## freestanding Hf0.5Zr0.5O2 membrane with (001) faces and 2 cation layers, derived from the tetragonal P42/nmc polymorph, indexed on a 3.6 × 3.6 × 5.2 Å cell, Hf and Zr in alternate planes, in-plane lattice relaxed, with areas as cut, bare, held to its symmetry
r²SCAN+rVV10 results
remark: the same calculation in HSE06 missed its lab check; keeps its phase only while its symmetry is held; the k-mesh can miss a band edge
ionisation potential from the bulk valence band maximum averaged over the two faces: 8.00 eV

## substrate-free ZrO2 film 8 cation layers thick, cut parallel to the (011) plane of the monoclinic P21/c crystal, adsorbate-free (2 × 1) surface unit cell
r²SCAN+rVV10 results
remark: the same calculation in HSE06 missed its lab check; the k-mesh can miss a band edge
ionisation potential from the bulk valence band maximum averaged over the two faces: 6.29 eV